second intermediate in the aqueous cleavage of the Si-O bond of Si(OH)2F-OSi(OH)3 (a cluster model of SiO2) by acetic acid, 3 further explicit waters, etchant at 1 mol/L, associative path; at this point: adduct by ωB97M-V/SMD//B3LYP-D4 => Si-O WBO (bond to leaving group) 0.39, partial charge on the central Si from IAO population analysis 1.94 e, intrinsic atomic orbital (IAO) charge of the departing oxygen -0.86 e
MoO2(NH3)Br* dissociation to MoO2Br* + NH3* on β-Mo2N(001) (Mo/N termination) by harmonic transition-state theory on r²SCAN+rVV10//rev-vdW-DF2 (remark: the same calculation in rev-vdW-DF2 missed its lab check on barriers) => 200 °C forward rate constant, log10(k/s⁻¹) 5.3, 300 °C forward rate constant, log10(k/s⁻¹) 6.6, 400 °C forward rate constant, log10(k/s⁻¹) 7.5
non-crystalline Al2SiO5, reaction Si-O + H2O → Si-OH + H-O of one molecule with one Si-O bond, single typical site: bond length 1.61 Å, Si under attack with 4 O neighbors, departing O with 2 Si neighbors and a bond angle of 144° by r²SCAN on r²SCAN+rVV10 geometries (remark: barely checked against measurements; a learned potential made the glass; other bonds change too; probably about 0.2 eV too low, to judge by coupled cluster on molecules; the search is unsure in glasses with a metal; the highest of 2 saddles; includes the molecule's move from another atom, where it may react more easily; a higher saddle may lie on the way) => E_act with respect to the molecule's most favorable state next to the bond 2.65 eV
the aqueous conversion of [ZnCl(OH)(H2O)2] (distorted tetrahedral, singlet) to [ZnCl(OH)(H2O)3] (trigonal bipyramidal, singlet), balanced by liquid water by LC-ωPBE-D3(BJ)/SMD//B3LYP-D4 with no outer waters (remark: not checked against measurements) => standard Gibbs energy change at 25 °C 17.7 kJ mol⁻¹
4H-silicon carbide, Ta_i center by r²SCAN with HSE06 band edges (remark: a lower state may be missing; spin-orbit coupling matters here, and is left out; less sure for a partly filled d or f shell; the host's gap may be too narrow) => charge-state transition level (2+/+) referenced to the VBM 1.75 eV, charge-state transition level (2+/+) under the CBM 1.39 eV, charge-state transition level (+/0) referenced to the VBM 2.48 eV, charge-state transition level (+/0) under the CBM 0.65 eV, charge-state transition level (0/-) referenced to the VBM 2.82 eV, charge-state transition level (0/-) under the CBM 0.32 eV
amorphous InGaZnO4 quenched at 270 K/ps, In atom (neighbours O at 2.02, 2.12, 2.12, 2.20 and 2.43 Å; nearest metal In at 3.02 Å; 5.57 Å from the defect) at an O vacancy holding one H (charge 0; as H on metal; the missing O was bonded to 1 In, 1 Ga and 1 Zn; nearest metals Zn at 1.4 Å, Ga at 2.0 Å, In at 3.0 Å, In at 3.2 Å and Ga at 3.3 Å) by LAK on r²SCAN geometries (remark: a learned potential made the glass; it may ionize in a larger cell; this form is never the stable one in HSE06) => atomic s spin population ρ_s in the PAW sphere 0.002 electrons, α minus β p-electron population in the atom's PAW sphere 0.001 electrons, n_d↑ − n_d↓ in the atom's PAW sphere 0.000 electrons
methylated amorphous SiO2 (a model of SiOCH), with 2.8 Si-CH3 and 1.4 OH per nm², reaction OH* + AcOH → OAc* + H2O (AcOH = acetic acid), 1.45 nm² cell by r²SCAN+rVV10 (remark: not checked against measurements; one patch of a glass that a learned potential made; the slab may have a lower form) => energy of the adsorbed products relative to the separated reactants -0.32 eV, net reaction energy with reactants and products at infinite separation 0.08 eV, E_des of the gaseous product 0.40 eV
NH3 on a hydroxylated hexagonal La2O3(0001) slab with 10.0 surface OH per nm², undissociated, 0.83 molecules/nm² by RPA@PBEsol//r²SCAN+rVV10 (remark: not checked against measurements; one of several forms of this termination; the surface is metastable, as it has a lower form; a bond of the surface opens) => E_ads (negative for stable adsorption) -0.55 eV
w-aluminum nitride, Mn_Al center, q = -1, S = 5/2, without phonon–carrier scattering, n_def = 1×10²⁰ cm⁻³ by PBEsol (partly with r²SCAN force constants) + T-matrix and Boltzmann transport (remark: the same calculation in r2SCAN missed its lab check on dopants that give free carriers; the defect's scattering is probably a little low; leaves out scattering by the defect's spin or reorientation) => average phonon-defect scattering rate at 2 THz due to force-constant changes only 0.20 ns⁻¹, average phonon-defect scattering rate at 3 THz due to force-constant changes only 1.1 ns⁻¹, average phonon-defect scattering rate at 4 THz due to force-constant changes only 4.3 ns⁻¹, average phonon-defect scattering rate at 6 THz due to force-constant changes only 92 ns⁻¹, average phonon-defect scattering rate at 8 THz due to force-constant changes only 79 ns⁻¹, average phonon-defect scattering rate at 12 THz due to force-constant changes only 66 ns⁻¹
amorphous Ta2O5 with 4.7 OH/nm², tetrakis(dimethylamido)hafnium adsorbed on a full inhibitor layer of acetic acid (bound by AcOH + OH* → C2H3O2* + H2O; 3.9 per nm²), less one molecule per cell,, 1.27 nm² surface unit cell by optB88-vdW//r²SCAN+rVV10 (remark: not checked against measurements; one patch of a glass that a learned potential made; the slab has a lower form) => E_ads of the molecule (negative = bound) -1.72 eV
rutile-structured TiO2 with 2 aluminum substituted for titanium and 1 missing oxygen atom per 16 formula units, coherent epitaxial (110) film on SnO2, most stable of the arrangements tested, P1 structure by PBEsol (remark: not checked against measurements; the rutile cell can't hold a distortion that may lower it; for one orientation of the dopants) => elastic strain energy relative to the stress-free state 305.5 meV per formula unit, mean in-plane stress σ_∥ (tension positive) 14.6 GPa, ε_in-plane imposed through the basal lattice constant (tensile strain positive) 4.13 %, in-plane film strain due to the mismatch in c (positive if tensile) 9.50 %
overlayer of SiCl on Si-terminated Mo5Si3(110), 1.01 nm² surface supercell by r²SCAN+rVV10//rev-vdW-DF2 (remark: not checked against measurements; at best metastable in rev-vdW-DF2) => average formation energy ΔE_form per adsorbed species at 9.9 adsorbates/nm², with gaseous SiH4, HCl and H2 as references -1.00 eV